DFT results

Crystal, Space group, System, Functional, Remark, Result
GaTe, -, "Sb substituting for Te in a sheet, 1 in 18", DFT (r2SCAN), doubtful, total magnetization of the cell 1 μB
monoclinic KO3Cl, P21/m, "neutral O vacancy (V_O) (2-fold site), 40-atom cell, from the pure elements", DFT (PBEsol), -, defect formation enthalpy ΔHf 1.2 eV
Ti3CN2, Immm, -, DFT (PBEsol), -, density ρ 5.352 g/cm3; nearest-neighbor distance averaged over all atoms 2.111 Å; unit cell dimension a 2.995 Å; lattice parameter b 4.228 Å; unit-cell edge length c 8.997 Å; average distance between N and its 6 nearest neighbours 2.121 Å
Ti2HfBa3O9, P-3m1, -, DFT (PBE), doubtful, hole effective mass (harmonic mean over directions) 1.196 m0